{"compound": "Al₂Pt₂LaMg", "space_group": "P3̄m1", "method": "SCAN+rVV10", "atomic volume [A^3/atom]": 19.3}
{"compound": "Co₂TiGe", "space_group": "P4₂/mmc", "method": "PET-OMat-S (machine-learned potential)", "atomic volume [A^3/atom]": 12.7}
{"compound": "Hf₃WSc₃N₈", "space_group": "R3̄m", "method": "MACE-MPA-0 (machine-learned potential)", "elastic tensor component C44 [GPa]": 137.0, "Poisson's ratio (Voigt–Reuss–Hill average)": 0.227, "polycrystalline longitudinal sound velocity [km s⁻¹]": 6.656, "speed of sound (shear waves, polycrystal) [km s⁻¹]": 3.954, "Debye temperature from elastic wave velocities [K]": 571.3}
{"compound": "Pd7Pb", "space_group": "Fm-3m", "method": "PET-OMat-S (machine-learned potential)", "K0 [GPa]": 142}
{"compound": "TaLi₇O₆", "space_group": "R3", "method": "DD-r2SCANH", "calculated band gap [eV]": 7.58}
{"compound": "Al₈N₄AsP₃", "space_group": "Cm", "system": "+0.75% strain applied along the [010] axis", "method": "OFR2", "remark": "doubtful: the gap is so narrow that the bands may be crossed or inverted", "calculated band gap [eV]": 0.14}
{"compound": "RuScSr₂O₆", "space_group": "Fm3̄m", "method": "DFT (r2SCAN)", "remark": "not the ground state", "total magnetic moment per atom [μ_B/atom]": 0.30}
{"compound": "Al₂NiCo₂Ru", "space_group": "P3m1", "system": "pressurized to 7.5 GPa", "method": "CHGNet 0.3.0 (machine-learned potential)", "atomic volume [A^3/atom]": 11.7}
{"compound": "Ag2CdSiSe2Te2", "space_group": "C2", "method": "DFT (PBEsol)", "enthalpy of formation [eV atom⁻¹]": -0.21}
{"compound": "Ag8Sn", "space_group": "I4/mmm", "method": "vdW-DF2", "remark": "doubtful", "DOS within ~0.2 eV of EF [states/eV per atom]": 0.261}
{"compound": "BiSr₂RbO₅", "space_group": "Immm", "method": "hybrid DFT (HSE06)", "enthalpy of formation [eV atom⁻¹]": -1.95}
{"compound": "Co₃Ru₇Mo₂", "space_group": "Pm", "method": "r2SCAN+rVV10", "total magnetic moment per atom [μ_B/atom]": 0.26}